compound; symmetry; system; functional; result
Ta3Mo5; Pmmm; +3% biaxial strain in the (010) plane; BLYP; N(E) within ~0.2 eV of EF 0.604 states/eV per atom
rhombohedral HfWCGe; R3m, No. 160; same cell size and shape as HfWCSi; GGA-PBEsol; "N(E) within ~0.2 eV of EF 0.361 states/eV per atom; average Fermi velocity 4.346 10⁵ m/s"